Computed values

Within DFT (PBEsol), Ru3Pt2Ni [P4/mmm] is found to have a density of electronic states g(E) within roughly 0.2 eV on either side of the Fermi level of 1.309 states/eV per atom.
AuPd2Al4 [Cmmm] was studied in WC, where its density of electronic states g(E) within roughly 0.2 eV on either side of the Fermi level equals 0.282 states/eV per atom.
Within HSE06 hybrid DFT, CaF2-type PtAl2 (uniaxial [001] strain of -2.4%) is found to have a density of electronic states g(E) within roughly 0.2 eV on either side of the Fermi level of 0.336 states/eV per atom, a mean Fermi velocity ⟨vF⟩ of 11.64 10⁵ m/s, a total energy per atom referenced to zero strain of 4.691 meV/atom and an axial stress under uniaxial loading (tensile positive) of -3.443 GPa.
Within r2SCAN meta-GGA, Pt3Ag2 [P-3m1] is found to have a density of electronic states g(E) within roughly 0.2 eV on either side of the Fermi level of 0.736 states/eV per atom.
Within r2SCAN meta-GGA, HfCuGeSi [P4/nmm] is found to have a density of electronic states g(E) within roughly 0.2 eV on either side of the Fermi level of 0.371 states/eV per atom.
Within HSE06 hybrid DFT, Zr6GaSi [P-6m2] is found to have a density of electronic states g(E) within roughly 0.2 eV on either side of the Fermi level of 0.452 states/eV per atom.
CrB-type VB [Cmcm] (-1.6% uniaxial strain along [010]) was studied in HSE06 hybrid DFT, where its density of electronic states g(E) within roughly 0.2 eV on either side of the Fermi level equals 0.203 states/eV per atom, its mean Fermi velocity ⟨vF⟩ equals 4.736 10⁵ m/s, its total energy per atom referenced to zero strain equals 5.064 meV/atom and its axial stress under uniaxial loading (tensile positive) equals -11.80 GPa.
Within optB88-vdW, TiRh3 [Pm-3m] (-3% uniaxial strain along [001]) is found to have a density of electronic states g(E) within roughly 0.2 eV on either side of the Fermi level of 0.962 states/eV per atom, a mean Fermi velocity ⟨vF⟩ of 3.937 10⁵ m/s, a total energy per atom referenced to zero strain of 10.01 meV/atom and an axial stress under uniaxial loading (tensile positive) of -7.386 GPa.
Within r2SCAN+SOC, Ta2WRu2 [I4mm] (constrained to the Ta2WMo2 lattice) is found to have a density of electronic states g(E) within roughly 0.2 eV on either side of the Fermi level of 1.196 states/eV per atom.
Within HSE06 hybrid DFT, MoAs [P-6m2] (constrained to the MoP lattice) is found to have a density of electronic states g(E) within roughly 0.2 eV on either side of the Fermi level of 0.257 states/eV per atom and a mean Fermi velocity ⟨vF⟩ of 8.765 10⁵ m/s.
Within HISS+SOC, Ta3NbW2Ru2 [Pmm2] is found to have a density of electronic states g(E) within roughly 0.2 eV on either side of the Fermi level of 0.208 states/eV per atom.
Within PBEsol+D3(BJ), Ga5AsSb4 [R3m] is found to have a density of electronic states g(E) within roughly 0.2 eV on either side of the Fermi level of 0.036 states/eV per atom.